Calculated properties

r2SCAN run on Ni5Ge3 (C2/c) finished: √⟨u_a²⟩ of Ni at 298 K = 0.084 Å, RMS atomic displacement (Ni, b axis, 298 K) = 0.088 Å, rms thermal displacement of Ni atoms parallel to c at 298 K = 0.092 Å, √⟨u_a²⟩ of Ge at 298 K = 0.086 Å, RMS atomic displacement (Ge, b axis, 298 K) = 0.079 Å, rms thermal displacement of Ge atoms parallel to c at 298 K = 0.082 Å
r2SCAN run on SrRu2P2 (I4/mmm) finished: rms thermal displacement of Sr atoms parallel to c at 298 K = 0.090 Å, rms thermal displacement of Sr atoms normal to the c axis at 298 K = 0.099 Å, rms thermal displacement of Ru atoms parallel to c at 298 K = 0.090 Å, rms thermal displacement of Ru atoms normal to the c axis at 298 K = 0.056 Å, rms thermal displacement of P atoms parallel to c at 298 K = 0.085 Å, rms thermal displacement of P atoms normal to the c axis at 298 K = 0.071 Å
r²SCAN+rVV10 run on Rb3Sc3ThTe8 (R-3m) finished: rms thermal displacement of Rb atoms parallel to c at 298 K = 0.129 Å, rms thermal displacement of Rb atoms normal to the c axis at 298 K = 0.160 Å, rms thermal displacement of Sc atoms parallel to c at 298 K = 0.123 Å, rms thermal displacement of Sc atoms normal to the c axis at 298 K = 0.105 Å, rms thermal displacement of Th atoms parallel to c at 298 K = 0.129 Å, rms thermal displacement of Th atoms normal to the c axis at 298 K = 0.099 Å
r2SCAN run on YZn3N3 (P63/mmc) finished: rms thermal displacement of Y atoms parallel to c at 298 K = 0.072 Å, rms thermal displacement of Y atoms normal to the c axis at 298 K = 0.058 Å, rms thermal displacement of Zn atoms parallel to c at 298 K = 0.080 Å, rms thermal displacement of Zn atoms normal to the c axis at 298 K = 0.086 Å, rms thermal displacement of N atoms parallel to c at 298 K = 0.071 Å, rms thermal displacement of N atoms normal to the c axis at 298 K = 0.069 Å
r²SCAN+rVV10 run on Ag2MgGeTe4 (I-42m) finished: rms thermal displacement of Ag atoms parallel to c at 298 K = 0.195 Å, rms thermal displacement of Ag atoms normal to the c axis at 298 K = 0.195 Å, rms thermal displacement of Mg atoms parallel to c at 298 K = 0.172 Å, rms thermal displacement of Mg atoms normal to the c axis at 298 K = 0.148 Å, rms thermal displacement of Ge atoms parallel to c at 298 K = 0.119 Å, rms thermal displacement of Ge atoms normal to the c axis at 298 K = 0.123 Å
r²SCAN+U run on columbite cobalt(II) niobate finished: √⟨u_a²⟩ of O at 298 K = 0.079 Å, RMS atomic displacement (O, b axis, 298 K) = 0.079 Å, rms thermal displacement of O atoms parallel to c at 298 K = 0.075 Å
r²SCAN+rVV10 run on PdPS (palladium phosphide sulfide) (Pbcn) finished: √⟨u_a²⟩ of Pd at 298 K = 0.109 Å, RMS atomic displacement (Pd, b axis, 298 K) = 0.067 Å, rms thermal displacement of Pd atoms parallel to c at 298 K = 0.065 Å, √⟨u_a²⟩ of P at 298 K = 0.102 Å, RMS atomic displacement (P, b axis, 298 K) = 0.069 Å, rms thermal displacement of P atoms parallel to c at 298 K = 0.067 Å
r2SCAN run on Li3RhH4 (Cmcm) finished: √⟨u_a²⟩ of Li at 298 K = 0.125 Å, RMS atomic displacement (Li, b axis, 298 K) = 0.152 Å, rms thermal displacement of Li atoms parallel to c at 298 K = 0.149 Å, √⟨u_a²⟩ of Rh at 298 K = 0.098 Å, RMS atomic displacement (Rh, b axis, 298 K) = 0.088 Å, rms thermal displacement of Rh atoms parallel to c at 298 K = 0.092 Å
r2SCAN run on Li4SeO5 (C2/c) finished: √⟨u_a²⟩ of O at 298 K = 0.079 Å, RMS atomic displacement (O, b axis, 298 K) = 0.089 Å, rms thermal displacement of O atoms parallel to c at 298 K = 0.086 Å
r²SCAN+rVV10 run on LaAgMgTe3 (P2_1/m) finished: √⟨u_a²⟩ of Mg at 298 K = 0.127 Å, RMS atomic displacement (Mg, b axis, 298 K) = 0.127 Å, rms thermal displacement of Mg atoms parallel to c at 298 K = 0.133 Å, √⟨u_a²⟩ of Te at 298 K = 0.113 Å, RMS atomic displacement (Te, b axis, 298 K) = 0.102 Å, rms thermal displacement of Te atoms parallel to c at 298 K = 0.106 Å
r2SCAN run on Ti2AlC (R-3m) finished: rms thermal displacement of Ti atoms parallel to c at 298 K = 0.059 Å, rms thermal displacement of Ti atoms normal to the c axis at 298 K = 0.057 Å, rms thermal displacement of Al atoms parallel to c at 298 K = 0.067 Å, rms thermal displacement of Al atoms normal to the c axis at 298 K = 0.101 Å, rms thermal displacement of C atoms parallel to c at 298 K = 0.069 Å, rms thermal displacement of C atoms normal to the c axis at 298 K = 0.060 Å
r2SCAN run on BeCdSi2P4 (I-4) finished: rms thermal displacement of P atoms parallel to c at 298 K = 0.078 Å, rms thermal displacement of P atoms normal to the c axis at 298 K = 0.078 Å